Simulation summary

FeNiSi (space group P63/mmc) by r²SCAN -> magnetic moment per atom 0.9 μB per atom
Y2CoAuO6 (space group R-3) by GGA-PBEsol -> E_f -2.0 eV/atom
TiNi6Pb (space group P4/mmm), on the lattice of TiNi6Ge by PET-OMat-S (machine-learned potential) -> bulk modulus B 257 GPa
1T-TiSe2, at p = 0.5 GPa by rVV10 -> bulk modulus B 43 GPa
Li2Al2SiS6 (space group Cc, monoclinic) by GGA-PBEsol (remark: doubtful) -> direction-averaged hole mass mh (harmonic mean) 0.886 m_e
C4H6N4O3Se2 (space group P-1), at 2 GPa by HSE06+D3 -> longest O–neighbour distance in the first coordination sphere 1.610 angstrom, volume change -9.962 %
GaCl3 (space group P21/c), at 8 GPa by TM -> direction-averaged hole mass mh (harmonic mean) 1.325 m_e
Mg2InN (space group R-3m) by GGA-PBEsol (remark: without LO-TO splitting) -> maximum zone-center phonon frequency (no LO-TO splitting) 490 cm⁻¹